Computed values

1. LiTl(CN)4 (P-43m): G0W0@r2SCAN calculated G0W0 band gap used for the impact ionization rates 8.13 eV, onset energy of fast impact ionization for holes (G0W0) 16.3 eV, electron lifetime τ(Ec + 15 eV) from G_0W_0 2.13 fs
2. cubic barium chloride: HSE06 calculated Eg 6.91 eV
3. ordered Mg0.5Zn0.5S (Pna2_1): HSE06 calculated lowest direct bandgap 3.97 eV, D_calc 2.99 g/cc, energy above the convex hull of competing phases 14 meV atom⁻¹
4. ScTi3N4 (R-3m): r2SCAN, Reuss's bound at 300 K r2SCAN Reuss-averaged bulk modulus at room temperature 262.6 GPa
5. Y2Hf2O5Se2 (I4/mmm): the Bethe-Salpeter equation (on r2SCAN's bands) BSE-calculated electron–hole binding energy of the lowest-lying spin-singlet exciton 0.213 eV
6. In2GeTe (I-42d): HSE06 calculated lowest direct bandgap 0.40 eV, calculated Eg^SOC 0.22 eV
7. Y4SbSe3 (R-3m): r²SCAN volume 25.3 Å³/atom
8. Y2ScN3 (P-3m1): r²SCAN κL along a at room temperature (BTE, r2SCAN) 12.13 W/m·K, lattice thermal cond. κ_latt ∥ b (T = 300 K, r2SCAN, Boltzmann eq.) 12.13 W/m·K, lattice thermal conductivity κL in the c direction at room temperature from the phonon BTE with the r2SCAN functional 11.27 W/m·K, cutoff MFP giving half of the total lattice thermal conductivity at room temperature by the BTE with the r2SCAN meta-GGA 20.1 nm, isotropic average of the lattice thermal conductivity tensor at room temperature without isotopic disorder (phonon Boltzmann equation, r2SCAN meta-GGA) 11.85 W/m·K, fractional four-phonon contribution to the inverse lifetime of heat-carrying phonons at room temperature from Boltzmann transport theory at the r2SCAN level 8.9 %
9. D022 NbPd3 (I4/mmm): r²SCAN bulk modulus B0 217 GPa
10. ZnMnSn2O6 (R3): r2SCAN+U volume 11.8 Å³/atom
11. Cu2FeI4 (I-42m): r2SCAN+rVV10 (remark: without scattering by spins) κL along a at room temperature (BTE, r2SCAN) 2.15 W/m·K, lattice thermal cond. κ_latt ∥ b (T = 300 K, r2SCAN, Boltzmann eq.) 2.15 W/m·K, lattice thermal conductivity κL in the c direction at room temperature from the phonon BTE with the r2SCAN functional 2.14 W/m·K, isotropic average of the lattice thermal conductivity tensor at room temperature without isotopic disorder (phonon Boltzmann equation, r2SCAN meta-GGA) 2.15 W/m·K, largest eigenvalue of κ_lat (r2SCAN, phonon BTE, T = 300 K) 2.15 W/m·K
12. CuSbSe (Pmn2_1): r²SCAN shear modulus 22 GPa, E 60 GPa